Compound; System; Functional; Remark; Highest occupied level of the slab (before the step, relative to vacuum) [eV]; Lowest unoccupied level of the slab (before the step, relative to vacuum) [eV]; Highest occupied level of the slab (after the step, with any gaseous product gone, relative to vacuum) [eV]
(2×1) Si(100) with one fluorine atom chemisorbed on each atom of the surface dimers; etch step (*Si)2(*SiF)Si• + NF3(g) → (*Si)2(*SiF)SiF + NF2(g) (the dangling bond taking F from NF3), periodic slab with a lateral area of 1.18 nm²; r²SCAN+rVV10; its k-points omit Γ, so the gap may be too wide; -6.46; -5.38; -6.77